Simulation summary

According to B3LYP-D4/C-PCM, the intermediate in the aqueous cleavage of the Si-O bond of Si(OSiH3)2(OH)-OSiH3 (a cluster model of SiO2) by HO2⁻ (keeping its O-O bond) (3 further explicit waters, etchant at 1 mol/L, associative path; at this point: adduct) has a Si-O bond distance (bond to the leaving group) of 1.673 Å.